formula  symmetry  case  functional  remark  result
W2MoS3Se3  Cm  sheet, 2 layers  vdW-DF2  doubtful  ionization potential 5.29 eV
Al₂B₂P₃N  Fmm2  -  r2SCAN+D3(BJ)  -  volume 13.4 Å³ per atom
SnGe₂SiO₈  P2  neutral vacancy on the germanium sublattice (site 2 of 2), 24-atom supercell  r²SCAN  -  net spin moment of the cell 4 μB; largest spin moment on one atom 0.681 μB
TaNb₂CN₂  P3m1  boron at the carbon position, 1/4 substitution  GGA-PBE  -  substitution energy 1.33 eV
monoclinic InSe  -  sheet, 1-layer  r2SCAN+D3(BJ)  -  mean distance to the nearest neighbour 2.651 Å; height between the outermost atoms 3.377 Å; lattice constant a 4.037 Å; lattice constant b 11.08 Å
Sr₂HfTiO₆  I4/m  -  GGA-PBEsol  doubtful: the cell and its end members may not have kept one structure  energy of mixing from SrTiO3 and SrHfO3 in the I4/mcm structure 8.778 meV/atom
In₂TeSe  R3m  -  PBE+D3(BJ)  -  volume 31.8 Å³ per atom
PtS₂  -  aluminum at the platinum position in a sheet, 25% Al-doped  GGA-PBE  doubtful: the moment doesn't fit the electron count, so bands are partly filled on this k-mesh  net spin moment of the cell 0.834 μB; largest spin moment on one atom 0.066 μB
Si₂CGe  P6₃mc  neutral vacancy on the silicon sublattice (4-fold site), 32-atom supercell  GGA-PBE  -  density of states within about 0.4 eV of the Fermi level 0.177 states/eV per atom
Hg₂SSe  Pmc2₁  -  GGA-PBEsol  -  formation energy -0.18 eV per atom
CdAs₂O₆  P-31m  (11-20)-oriented surface, 9.8 Å thick layer  GGA-PBE  doubtful: it includes the strain energy of another functional's geometry  surface energy 0.93 J/m²
GaAl₄As₅  R3m  (11-20)-oriented surface, 6.1 Å thick layer  PBE+D3(BJ)  -  computed band gap 0.34 eV
rock-salt LiCl  Fm-3m  -  PBE+D3(BJ)  -  highest zone-centre vibration of the computed cell 258.5 cm⁻¹
InGa₂As₃  Cmc2₁  (010)-oriented surface, 10.6 Å thick layer  GGA-PBEsol  -  surface energy 0.54 J/m²
Na3As-type Na₃P  -  (0001)-oriented surface, 4.4 Å thick layer  HSE03  -  ionization potential 2.80 eV
zinc-blende SiGe  F-43m  (110)-oriented surface, 3.9-Å-thick slab passivated with hydrogen  GGA-PBEsol  -  ionization potential 4.97 eV